[PBE] rock-salt PbSe [Fm-3m], at 4 GPa: computed min. direct gap = 0.196 eV; vs experiment: PbSe (rocksalt, Fm-3m) at ambient pressure: smallest direct gap = 0.29 eV (300 K)